Computed values

trigonal TlMnSbI6 in P312, trigonal, (11-20)-oriented surface, d_slab = 3.8 Å
functional: r2SCAN meta-GGA
total magnetic moment per atom: 0.56 μB per atom

trigonal NaLi2LaP2 in P-3m1, trigonal, (10-10)-oriented surface, d_slab = 11.1 Å
functional: GGA-PBEsol
IP: 3.91 eV

Ruddlesden–Popper potassium tetrafluoronickelate(II), (001)-oriented surface, d_slab = 19.4 Å
functional: r²SCAN+rVV10
remark: not the ground state
surface energy γ: 0.30 J/m2

Zr4PtGa in I422, (100) surface, 10.0 Å film
functional: HSE06 hybrid DFT
workfunction: 3.15 eV

Rb2Li2ThO4 in C2/m, Ta substituting for Th, 25% Ta
functional: r²SCAN+D3(BJ)-ATM
remark: doubtful
cell spin magnetic moment: 1 μB

α-PbO2-type GeO2 in Pbcn
functional: TM
formation energy from the elements: -1.78 eV per atom
experiment: GeO2 (amorphous): formation enthalpy = -540 kJ/mol

triclinic ScSeS in P-1, triclinic, (100)-oriented surface, d_slab = 11.2 Å
functional: HISS
remark: doubtful: the k-mesh, or the interpolation on it, may be too coarse
computed bandgap energy: 1.61 eV

tetragonal Hf4ZrCo5 in P4/mmm, tetragonal, (110)-oriented surface, d_slab = 4.4 Å
functional: r2SCAN meta-GGA
remark: doubtful
surface energy γ: 2.06 J/m2

B20 RuGe, S on the Ge site, 1 in every 16 substituted
functional: GGA-PBEsol
remark: doubtful: the moment doesn't fit the electron count, so bands are partly filled on this k-mesh
cell spin magnetic moment: 1.532 μB
largest local magnetic moment (spin contribution): 0.121 μB

RbLiRuF6 in P312, (11-20) surface, 10.6 Å film
functional: r²SCAN+rVV10
remark: doubtful: it includes the strain energy of another functional's geometry
surface energy γ: 0.83 J/m2

rhombohedral Ga2B5P6Sb in R3m, rhombohedral, neutral P vacancy defect (site 1 of 6), 42-atom simulation cell, with respect to the elemental phases
functional: GGA-PBEsol
remark: doubtful: a label or description may not fit the structure that was computed
ΔEf: 2.25 eV

Ti2InS in R3m, (11-20) surface, 6.7 Å film
functional: GGA-PBEsol
workfunction: 4.06 eV